Simulation summary

compound; space group; system; functional; remark; isotropic ⁴⁷Ti hyperfine coupling a [MHz]
rutile TiO2; P42/mnm; Al on Ti's site next to interstitial H, charge -1, spin 1/2, about C1 symmetry, nucleus: Ti with 6 O at 1.97 to 2.04 Å, with the most spin; DD-PBE0 on HSE06 geometries; "hardly checked against measurements for such a metal; much of the isotropic part may be the PAW potential's error; the orbital term is left out, and may be large"; 21.7